DFT results

[optB88-vdW] orthorhombic PbSi4C (Imm2), under uniaxial strain of -3.6% in the [010] direction, other dimensions fixed: average DOS within approximately ±0.2 eV of the Fermi level = 0.272 states/eV per atom, σ (uniaxial, tension positive) = -5.986 GPa